DFT results

At the r²SCAN level, ordered GaP₀.₅Sb₀.₅ [R3m] (-2% (0001) biaxial strain) shows an a of 4.015 Å, a lattice constant c of 20.33 Å, a ρ of 5.128 g/cm^3, a mean distance to the closest neighbouring atom of 2.419 Å, a minimum distance from Ga to its nearest neighbors of 2.350 Å and a distance from Ga to its farthest first-shell neighbor of 2.648 Å.
According to GGA-PBE, Ag₃In₃Mg₂ [P-6m2] (-2.4% (0001) biaxial strain) has an a of 6.202 Å, a lattice constant c of 4.901 Å, a ρ of 7.290 g/cm^3, a mean distance to the closest neighbouring atom of 3.024 Å, a minimum distance from Mg to its nearest neighbors of 3.001 Å and a distance from Mg to its farthest first-shell neighbor of 3.101 Å.